| Crystal | System | Method | Remark | Harmonic normal-mode frequency [1/cm] | Harmonic frequency with H replaced by D [1/cm] |
|---|---|---|---|---|---|
| clean Ru(0001) surface | band of the symmetric Ru-C stretch of CH bonded to two C and Ru (one mode per cell) at the reacting site after the step RuCp2 → C10H9Ru* + H* (RuCp2 dissociates at a C-H bond of a ring), 1.0 nm² cell | r2SCAN+rVV10 | such values missed their lab check in r2SCAN+rVV10; the product may have lower forms | 341 | 322 |
| (2×1)-O on Mo(110), 0.5 ML, threefold hollow adsorption | band of the bend of OH bonded to three Mo (the higher in wavenumber of 2 such; one mode per cell) at the reacting site after the step H2O → OH* + H* (H2O dissociates at a bond to H), 1.1 nm² cell | r2SCAN+rVV10 | such values missed their lab check in r2SCAN+rVV10; the product may have lower forms | 671 | 512 |